Simulation summary

rhombohedral LiTaF₆ (R-3) | r2SCAN+rVV10 | volume: 12.3 Å³ per atom
Dy6Ni2Sn (Immm) | r2SCAN+rVV10 | volume: 24.7 Å³ per atom